DFT results

compound & symmetry & case & theory & result \\
\hline
SrRhZn & Pnma & (110) surface, 7.7 Å film & optB88-vdW & work function 3.15 eV \\
SnTiO$_{3}$(010) surface & P2$_{1}$/m, No. 11 & 7.5 Å thick film & DFT-PBEsol & ionization potential 5.93 eV \\